Calculated properties

Task: estimate the GFN1-xTB (tight binding) result for GeSi2 (Imma) (at 1.5 GPa).
Answer: softest optical mode frequency at q = 0 (negative if unstable) 84.56 cm-1

Q: What does PBEsol give for InAl2P3 (#156) (biaxially strained by -3.6% in the (0001) plane)?
A: The softest optical mode frequency at q = 0 (negative if unstable) is 58.82 cm-1 and the ⟨ε_∞⟩ is 9.029.

Q: What does PBE give for La2Si2O7 (#227) (-2.4% strain applied along the [001] axis)?
A: The softest optical mode frequency at q = 0 (negative if unstable) is 36.79 cm-1.

Task: estimate the PBE result for HgSiNBi (P3m1).
Answer: softest optical mode frequency at q = 0 (negative if unstable) 33.49 cm-1